Ca2TiMnO6 (P4/mmm) | DFT-PBEsol | magnetic moment 0.3 μB/atom
GaAl4As5 (I-4), (100) surface, 18.0 Å film | DFT-HSE06 | VBM depth below vacuum 5.4 eV